Simulation summary

| Crystal | Symmetry | Case | Functional | Remark | Quadrupole coupling eQVzz/h of ²⁷Al [MHz] | Net spin on the atom (in its Voronoi cell) [electrons] |
|---|---|---|---|---|---|---|
| wurtzite AlN | P6₃mc | B(Al)-B(Al) pair, charge -1, spin 1/2, about C1 symmetry, nucleus: Al with 4 N at 1.88 to 1.93 Å, 2.47 Å from the atom with the most spin | DD-PBE0 on HSE06 geometries | this charge is never the stable one | -2.09 | 0.069 |